reaction RuCp2* → Ru(cyclo[CCHCHCHCH])(Cp)* + H* on Ru(0001) precovered with 1.9 (Cp) per nm², supercell area of 1.59 nm²; RPBE//rev-vdW-DF2 (remark: any barrier to entering the layer is left out); ETS − E(gas-phase reactant) 1.25 eV
WGe2 in Pnma, r2SCAN structure, axes b < a < c; r2SCAN+SOC; Sharvin conductance per unit area through the (001) plane 0.0838 ×10¹⁵ S/m²; Sharvin conductance per unit area through the (100) plane 0.0712 ×10¹⁵ S/m²; Sharvin conductance per unit area through the (010) plane 0.100 ×10¹⁵ S/m²; Sharvin conductance per unit area through the (110) plane 0.0958 ×10¹⁵ S/m²; Sharvin conductance per unit area through the (101) plane 0.0826 ×10¹⁵ S/m²; Sharvin conductance per unit area through the (011) plane 0.100 ×10¹⁵ S/m²
amorphous indium gallium oxide with an atomic In:Ga ratio of 1:5, O atom (bonded to 3 Ga at 1.87 to 1.98 Å) (the higher in coupling of 2 such), quenched, defect-free, sample ID 1; LAK on r2SCAN geometries (remark: such values missed their lab check; a learned potential made the glass); nuclear quadrupole coupling constant C_Q of ¹⁷O 6.77 MHz
low-cristobalite SiO2(101) with 4.9 single silanol groups per square nanometre, reaction Sn-O-H* + HfCl4 → Sn-O-HfCl3* + HCl (next cycle's ligand exchange; following O-H* + SnCl4 → O-SnCl3* + HCl and then O-SnCl3* + H2O → O-SnCl2(OH)* + HCl and then O-SnCl2(OH)* + H2O → O-SnCl(OH)2* + HCl and then O-SnCl(OH)2* + H2O → O-Sn(OH)3* + HCl; the grafted Sn is bonded to one O and one OH of the surface), 1.63 nm² supercell; r2SCAN+rVV10 (remark: not checked against measurements); binding energy before reaction (negative if bound) -1.82 eV; E_rxn (separated products vs. separated reactants) -0.33 eV; reaction energy for the lowest-energy site found, between separated reactants and separated products -0.61 eV; E(adsorbed products) − E(separated reactants), before desorption -0.76 eV; desorption energy E_des (gaseous product) 0.42 eV
amorphous HfO2 sandwiched between TiN(001) electrodes with 5.2 additional O atoms/nm², O atom (bonded to 1 Mg at 1.91 Å and 2 Hf at 2.00 to 2.04 Å; bonded to the added Mg; 4.2 Å into the amorphous HfO2 from the electrode's outer plane) at Mg on Hf's site (3.1 Å into the amorphous HfO2 from the electrode's outer plane) in a stack; r2SCAN ΔSCF (remark: atoms' shifts narrowly missed their lab check; one small model of the interface; the stack has a lower, rebuilt form); defect-induced shift in the O 1s binding energy of the same atom -0.46 eV
a-InGaZnO (In:Ga:Zn = 4:2:3), O atom (bonded to 3 In and 1 Zn at 1.91 to 2.25 Å), quenched, defect-free, sample ID 1; r2SCAN with semicore states (remark: such values missed their lab check; a learned potential made the glass); nuclear quadrupole coupling constant C_Q of ¹⁷O -2.51 MHz
isolated Na⁰–Mn⁰ atom pair, lowest state found, referenced to the free atoms; scalar-relativistic ωB97M-V (remark: not checked against measurements); interaction energy at a separation of 1.6 Å 5.823 eV; interaction energy at a separation of 1.8 Å 3.280 eV; interaction energy at a separation of 2 Å 1.973 eV; interaction energy at a separation of 2.2 Å 1.272 eV; interaction energy at a separation of 2.4 Å 0.629 eV; interaction energy at a separation of 2.6 Å 0.232 eV
SiO2 on Si0.75Ge0.25(001) strained to Si, Si dangling bond (backed by two Si and one Ge, a model of the Pb1 centre) near the interface, 1.0 Å into the Si0.75Ge0.25 from interface 1, total charge 0, reaction: Si-H + HF → Si-F + H2; hybrid DFT (HSE06) (remark: one path at one site in one model; the reactants have a lower arrangement; not checked against measurements); forward energy barrier 1.63 eV
gaseous NiCl2(OH2); PBE0-D3(BJ); electric dipole moment 4.07 D; E(HOMO) -8.13 eV; calculated E_LUMO − E_HOMO 4.45 eV; E_ZPE 72.4 kJ/mol; standard-state entropy at 298 K 361 J/(mol K); harmonic wavenumber of the most intense infrared absorption 463 cm^-1
Pca2₁ ZrO2 with Lu on 3.12% and Ta on 3.12% of the cation sites, fully relaxed (zero stress), one Zr30LuTaO64 SQS realization, single ferroelectric domain, Voigt axes 1 ∥ long lattice vector and 3 ∥ P counted from fluorite; hybrid DFT (HSE06) (remark: not checked against measurements); stiffness coefficient C44 89 GPa; stiffness coefficient C55 82 GPa; stiffness coefficient C66 121 GPa
amorphous InGaZnO4 of low density (5.53 g/cm³), In atom (bonded to 5 O at 2.07 to 2.21 Å), defect-free, quenched sample 3; LAK on r2SCAN geometries (remark: such values missed their lab check, which had only other elements; a learned potential made the glass); ¹¹⁵In NMR quadrupolar coupling parameter C_Q 309 MHz
Al3Ta (tantalum trialuminide) in #139, vacancy on the Ta sublattice (VTa), D0₂₂ phase; RPBE + dilute-defect thermodynamics (remark: the same calculation in r2SCAN missed its lab check on diffusion in compounds); effective formation energy at 300 °C in the stoichiometric crystal 1.16 eV; effective defect formation energy E_f,eff from the local Arrhenius slope of concentration at 300 °C, off-stoichiometric with 0.2 at.% excess Al 0.00 eV; effective defect formation energy E_f,eff from the local Arrhenius slope of concentration at 300 °C, off-stoichiometric with 0.2 at.% excess Ta 2.03 eV
CF3C(O)CCOH on Ir(211); detailed balance with unit sticking on optB88-vdW//rev-vdW-DF2 (remark: the same calculation in rev-vdW-DF2 missed its lab check on binding energies); base-10 logarithm of the desorption rate constant in s⁻¹ at 200 °C -24.3; base-10 logarithm of the desorption rate constant in s⁻¹ at 300 °C -16.6; base-10 logarithm of the desorption rate constant in s⁻¹ at 400 °C -11.2
vacant surface lattice site on (100)-oriented fcc Cu, surface reconstruction not considered; RPBE (remark: the same calculation in r2SCAN missed its lab check on pure metals' adatoms); energy barrier to migration 0.41 eV; activation energy of diffusion, formation plus migration 0.88 eV
bare Mo(110), Cl atom (bonded to 3 Mo of the surface; one of 2 alike) of reacted AlCl3 (split into AlCl (on Mo) and 2 × Cl (on Mo)), coverage 0.89 per nm²; r2SCAN on r2SCAN+rVV10 geometries (remark: other products may be lower); ground-state Bader charge of Cl -0.63 e; final-state Bader charge of Cl, including the core-hole charge -0.12 e; core-hole-induced increase in the adsorbate's Bader electron count (overestimates CT) 0.54
4H-SiC in P63mc, vacancy of C next to a vacancy of Si, 4H polytype, charge -1, spin 1/2, on the quasi-cubic site of C and the quasi-cubic site of Si, about Cs symmetry, nucleus: Si with 4 C at 1.82 to 1.90 Å, 1.82 Å from the atom with the most spin, mean of 2 alike; hybrid DFT (HSE06) (remark: the isotropic part lacks core polarization); ²⁹Si HFC Axx (principal value of smallest magnitude) 30.1 MHz; ²⁹Si A-tensor principal component of second-largest magnitude 31.0 MHz; ²⁹Si A-tensor eigenvalue of greatest magnitude 32.9 MHz
adsorbed Al(N(CH3)2)2Cl on the Al–Ir-terminated (110) surface of IrAl; rev-vdW-DF2; ΔZPE of adsorption 0.06 eV; q_ads (Bader) -0.25 e; adsorption-induced work function change at a coverage of one adsorbate per 1.02 nm² -0.48 eV; highest-frequency harmonic mode of the adsorbate 3003 cm^-1
bare W(110), N atom (in C2H6N; bonded to 2 C, and to 2 W of the surface) of the adsorbed product of the step Ti(NMe2)4 → Ti(NMe2)3* + NMe2*, coverage 0.88 per nm²; r2SCAN+rVV10 (remark: the product may have lower forms); d(N–C) 1.47 Å; shortest N–W bond length to the surface 2.20 Å; maximum N–W bond distance to the substrate 2.22 Å; height relative to the topmost heavy atom of the surface before adsorption 1.8 Å
fluorinated anatase TiO2 (101) slab with 10.3 F atoms per square nanometre, reaction Ti(CH3)2* + F* + CH4(g) → Ti(CH3)3* + HF(g) at a top Ti atom (originally bonded to 4 O and 2 F), 1.16 nm² supercell; HSE06-D3(BJ)//r2SCAN+rVV10 (remark: not checked against measurements; a state may be metastable); reaction energy of the ligand uptake step 3.75 eV
SiHOH adsorbed on the Si-terminated (112) surface of tetragonal MoSi2; RPBE//rev-vdW-DF2 (remark: the same calculation in rev-vdW-DF2 missed its lab check); ΔEf (vs. H2O(g), SiH4(g), H2(g)) -0.75 eV
an intermediate of the gas-phase ligand exchange Ni(CH2CHCH2)Cp + BH3 → NiHCp + BH2CH2CHCH2, singlet, with both the old and the new bonds; r2SCAN-D4//ωB97X-D3(BJ) (remark: not checked against measurements); enthalpy minus the summed enthalpies of the isolated reactants, all at 298 K -95.1 kJ/mol
ZrO2 (zirconium(IV) oxide) in #29, Li at an interstitial site (Li_i); DFT (r2SCAN) (remark: this charge state isn't settled); Bader charge of the Li atom in charge state -1 0.84 e
gaseous Co(OAc)2, name: bis(acetato)cobalt; r2SCAN-D4//ωB97X-D3(BJ); Eel(doublet) − Eel(quartet) 0.21 eV
pseudomorphic Co on bare θ-TaN(0001), ending in Ta; DFT (PBEsol) (remark: the same calculation in r2SCAN+rVV10 missed its lab check on wetting); film growth energy per atom for ML 1 with unstrained bulk metal as the reference (negative sign = wetting) -0.01 eV; layer-resolved formation energy per atom, ML 2, relative to unstrained bulk metal 0.65 eV; layer-resolved formation energy per atom, ML 3, relative to unstrained bulk metal 0.52 eV; formation energy of the first monolayer per unit area, from the bulk metal and the bare substrate -0.02 J m-2; mean adatom binding energy in the first ML, gas-phase atom reference (positive = bound) 5.83 eV
conversion of adsorbed AlH(CH3)2Br and adsorbed TiBr3 into adsorbed Al(CH3)2Br and adsorbed TiHBr3 on Al-terminated Al3Ti(110); harmonic transition-state theory on r2SCAN+rVV10//rev-vdW-DF2 (remark: the same calculation in rev-vdW-DF2 missed its lab check on barriers; an adsorbate has partly split; the path may rise further; only an estimate, as no saddle converged; further bonds break past the saddle); log10 of the reverse rate constant in s⁻¹ at 300 °C, per site at unit coverages 6.4
β-gallium sesquioxide in #12, Ni-on-Ga substitution (NiGa), Ga site surrounded by 6 O atoms averaging 2.00 Å away, m_tot(q = +1) = 0 μB, m_tot(q = 0) = 1 μB; DFT (r2SCAN) (remark: such values missed their lab check); free-to-bound emission linewidth at 0 K (electron capture in charge state +1) 0.52 eV
Si substitutional at the S site of freestanding single-layer 2H-WS2; hybrid DFT (HSE06); favored charge state with the Fermi energy at the gap centre -1 e; highest accessible stable charge state q 0.00 e; most negative thermodynamically stable charge -1 e
Mg-substituted wurtzite ZnO (16.7% cation-site substitution), (0001) film, in-plane biaxial strain -2%, a single quasi-random Zn40Mg8O48 configuration; r2SCAN+rVV10; mass density 5.391 g/cm³; ω_eff,⊥ of the polar phonons (⊥ c) 433 cm^-1; ω_eff,∥ of the polar phonons (∥ c) 425 cm^-1
monoclinic HfO2 in P21/c, Ba on Hf's site next to N on O's site, charge +3, at a 3-fold site of O, C1 symmetry; RPBE at r2SCAN's lattice; average distance between the defect N atom and 2 neighboring O atoms 1.276 Å
isolated As⁰–Y⁰ atom pair, lowest-energy state found, zero impact parameter, as a function of c.m. collision energy; scalar-relativistic LDA (remark: not checked against measurements); minimum approach distance at an energy of 1000 eV 0.617 Å; minimum approach distance at an energy of 3000 eV 0.436 Å
PdHg in P213, r2SCAN structure; r2SCAN+SOC + Boltzmann transport with a constant relaxation time (remark: the same calculation in r2SCAN missed its lab check on Hall coefficients for a constant mean free path); 295 K ordinary Hall coeff. (low field, − for electrons, + for holes) -0.887 ×10⁻¹⁰ m³/C
gaseous SbCl2(SMe); PBE0-D3(BJ); r(Sb-Cl) between the central atom and the ligand 2.354 Å; r(Sb-S) between the central atom and the ligand 2.390 Å; intrinsic atomic orbital charge on the central Sb 0.93 e; net Bader charge on the Sb center 1.44 e